DFT (r2SCAN) predicts that Sr2Mg4AlSn3 (No. 115) has a reflectivity (450 nm) of 54 %, a reflectivity (550 nm) of 50 %, a reflectivity (633 nm) of 42 % and a reflectivity (650 nm) of 42 %.
DFT (r2SCAN) predicts that BaSnGe (No. 194) has a reflectivity (450 nm) of 49 %, a reflectivity (550 nm) of 46 %, a reflectivity (633 nm) of 47 % and a reflectivity (650 nm) of 48 %.
DFT (r2SCAN) gives YIr4Si2 (No. 136) a reflectivity (450 nm) of 59 %, a reflectivity (550 nm) of 52 %, a reflectivity (633 nm) of 52 % and a reflectivity (650 nm) of 52 %.
DFT (r2SCAN) gives CaRh2P2 (No. 139) a reflectivity (450 nm) of 42 %, a reflectivity (550 nm) of 48 %, a reflectivity (633 nm) of 53 % and a reflectivity (650 nm) of 54 %.